Computed values

At the LAK + Boltzmann transport with a constant mean free path level, BiRe2O6 (C2/c) (r2SCAN structure, axes b < c < a) (remark: the same calculation in r2SCAN missed its lab check; so anisotropic that a polycrystal's value can lie far from the mean) shows an ordinary weak-field Hall coefficient at 295 K (negative if electron-like) (averaged over directions) of -7.95 ×10⁻¹⁰ m³/C.
According to r2SCAN+rVV10//rev-vdW-DF2, the conversion of adsorbed Ti(N(CH$_{3}$)$_{2}$)2Cl$_{2}$ and Al(CH$_{3}$)$_{3}$ species into adsorbed Ti(N(CH$_{3}$)$_{2}$)2Cl and Al(CH$_{3}$)$_{3}$Cl species on Al$_{3}$Ti(110) with Al termination (remark: the same calculation in rev-vdW-DF2 missed its lab check; may include the slab's own magnetism; only an estimate, as no saddle converged) has an activation barrier from the separately adsorbed reactants of 0.97 eV.
According to r2SCAN+rVV10, tetragonal (P42/nmc) HfO$_{2}$ with Si on 6.25% of the cation sites, the dopants occupying adjacent cation planes in turn, normal to the b axis of the polar phase (supercell of Hf$_{30}$Si$_{2}$O$_{64}$, σ$_{ij}$ = 0 for all components) (remark: not checked against measurements) has a calculated band gap (counting any defect levels) of 5.09 eV.
At the HSE06 level, a vacant N site near the interface of SiO$_{2}$ on Si$_{3}$N$_{4}$ (2.4 Å deep in the a-Si$_{3}$N$_{4}$ layer measured from interface 2, bonded to 3 Si) (remark: one site in one model; this method missed its lab check) shows an isotropic Si-29 hyperfine coupling of the atom with the most spin (charge state 0) of -776.0 MHz.